crystal	symmetry	case	theory	remark	²⁹Si isotropic hyperfine coupling constant [MHz]	anisotropic part b of the silicon-29 hyperfine interaction (where A∥ = a + 2b) [MHz]
4H-silicon carbide	-	Ta_i, 4H polytype, charge 0, spin 1/2, about C3v symmetry, nucleus: Si with 4 C at 1.86 to 2.00 Å and 1 Ta at 2.47 Å, 2.47 Å from the atom with the most spin, mean of 3 alike	PBEsol on HSE06 geometries	the isotropic part lacks core polarization	2.64	-1.41
diamond cubic silicon	-	Cr_i, charge +1, spin 5/2, about Td symmetry, nucleus: Si with 4 Si at 2.35 to 2.36 Å, 5.95 Å from the atom with the most spin, mean of 12 alike	DD-PBE0 on HSE06 geometries	the isotropic part lacks core polarization	-1.45	-0.17
β-silicon nitride	P63/m	Ge_Si, charge -1, spin 1/2, about Cs symmetry, nucleus: Si with 4 N at 1.71 to 1.74 Å, 5.88 Å from the atom with the most spin, mean of 2 alike	hybrid DFT (HSE06)	this charge is never the stable one; the isotropic part lacks core polarization	-14.1	-0.73
α-quartz silica	-	(H_i–V_O) defect complex, charge 0, spin 1/2, about C1 symmetry, nucleus: Si with 3 O at 1.62 to 1.64 Å, with the most spin	hybrid DFT (HSE06)	this charge is never the stable one; the isotropic part lacks core polarization	-1168	-59.1